diindium tritelluride, 2D form, +2.25% equibiaxial in-plane strain
functional: r2SCAN+D3(BJ)
electron work function: 5.7 eV

CdHg<sub>2</sub>ZnS<sub>4</sub> (cadmium mercury zinc sulfide) [Cm, no. 8]
functional: DFT (PBE)
smallest first-neighbour distance of sulfur: 2.357 angstrom
distance from sulfur to the furthest atom in its first coordination sphere: 2.618 angstrom

MoSi<sub>3</sub>O<sub>8</sub> [P-4m2, no. 115], at 12 GPa
functional: RPBE
V/N: 10 Å3/atom

CdMg<sub>3</sub>S<sub>2</sub>Se<sub>2</sub> [Cmm2, no. 35], -0.75% (001) biaxial strain
functional: PET-OMAD-S (machine-learned potential)
E(ε) − E(0): 0.339 meV per atom
average in-plane stress (tensile positive): -0.306 GPa

InCuO (indium copper oxide) [Cmme, no. 67]
functional: r2SCAN+D3(BJ)
V/N: 17 Å3/atom

GeBiSbTe4 [I-4m2, no. 119]
functional: PET-OMat-S (machine-learned potential)
remark: without LO-TO splitting
highest optical phonon frequency at Γ: 121 cm⁻¹

ScBiTi2O6 [R3]
functional: DFT (PBE)
ΔH<sub>f</sub>: -2.5 eV atom⁻¹

NiTa<sub>2</sub>S<sub>4</sub> (nickel tantalum sulfide), 2D form, using the LiTa<sub>2</sub>S<sub>4</sub> cell parameters
functional: DFT (PBEsol)
electron work function: 5.6 eV

intermetallic ZnY<sub>6</sub>Ag [P-6m2, no. 187]
functional: PBE+SOC
electronic density of states near the Fermi level (within about 0.2 eV): 1.231 states/eV per atom

intermetallic MnFePd<sub>6</sub> [Fm-3m, no. 225]
functional: DFT (PBEsol)
electronic density of states near the Fermi level (within about 0.2 eV): 0.851 states/eV per atom
spin polarization ratio near the Fermi energy: -21.53 %
largest on-site spin moment: 3.879 μ_B

Tl<sub>2</sub>Cr<sub>3</sub>VO<sub>8</sub> (thallium chromium vanadium oxide) [R-3m, no. 166]
functional: r2SCAN meta-GGA
net magnetic moment μ: 0.9 Bohr magnetons per atom

intermetallic FeNiSn<sub>2</sub> [P6/mmm, no. 191], at 12 GPa
functional: PW91
calculated E<sub>g</sub>: 0.0 eV